Computed values

Formula, Space group, Functional, Calculated minimum direct energy gap [eV]
SrCaSi, "Pnma, no. 62", HSE, 0.84